Crystal, Space group, Case, Method, Remark, Surface formation energy [J/m²]
MnCoF4, Cmmm, "(100) surface, t_film = 6.7 Å", PBEsol, not the ground state, 0.4
monoclinic HfO2, -, "(001) surface, t_film = 10.3 Å", SevenNet-l3i5 (machine-learned potential), -, 1.3
MnP-type PtSi, -, "(001) surface, t_film = 14.8 Å", PET-OMat-S (machine-learned potential), -, 1.4
YTaO4, P21/c, "(010) surface, t_film = 9.9 Å", revTPSS, doubtful: it includes the strain energy of another functional's geometry, 1.0
NiCu2, Fm-3m, "(111) surface, 9.3 Å film", PBEsol, -, 1.3
zircon-type ZrSiO4, -, "(110) surface, t_film = 4.7 Å", PBE, -, 1.1
Mn2B, I4/mcm, "(101) surface, 6.4 Å film", BLYP, doubtful: it includes the strain energy of another functional's geometry, 2.9
In2GaSb3, P3m1, "(11-20) surface, t_film = 6.8 Å", PET-OMat-S (machine-learned potential), -, 0.4
PdAs2, Pa-3, "(001) surface, 12.0 Å film", PBEsol, -, 0.9
GaAlAs2, P3m1, "(11-20) surface, t_film = 8.0 Å", PBEsol, -, 0.7
Zr2VCoH6, Amm2, "(010) surface, t_film = 7.2 Å", PBE, -, 1.5
PbSnTe3, R3m, "(11-20) surface, t_film = 8.7 Å", PET-OMAD-S (machine-learned potential), -, 0.3
MgCuO3, R-3, "(0001) surface, t_film = 13.7 Å", PBE, -, 0.7
CdSb-type ZnSb, -, "(100) surface, t_film = 9.4 Å", MACE-MPA-0 (machine-learned potential), -, 0.3
Be2GaTi3, P-3m1, "(10-10) surface, t_film = 3.7 Å", PET-MAD-S 1.6 (machine-learned potential), -, 2.3
Ca4Bi2O, I4/mmm, "(100) surface, 11.7 Å film", PBE, doubtful: it includes the strain energy of another functional's geometry, 0.9
MgNi2Ga, Fm-3m, "(110) surface, t_film = 4.1 Å", PBEsol, -, 1.2
TiMoFe2, P4/mmm, "(110) surface, t_film = 6.3 Å", LDA, doubtful: it includes the strain energy of another functional's geometry, 2.9
ZrTi2N3, P-3m1, "(10-10) surface, t_film = 10.6 Å", PBE, doubtful: it includes the strain energy of another functional's geometry, 2.5
CuZn3, P63/mmc, "(0001) surface, 8.6 Å film", PBE, -, 0.8
rocksalt ScS, -, "(110) surface, t_film = 3.6 Å", PET-OMat-S (machine-learned potential), -, 1.0
Hf2GaSi, Pmn21, "(100) surface, t_film = 5.6 Å", PBEsol, -, 2.2
CsMn2P2, I4/mmm, "(101) surface, 7.4 Å film", LDA, doubtful: it includes the strain energy of another functional's geometry, 1.0
TiGeO4, P21/c, "(001) surface, t_film = 4.9 Å", optB88-vdW, doubtful: it includes the strain energy of another functional's geometry, 1.2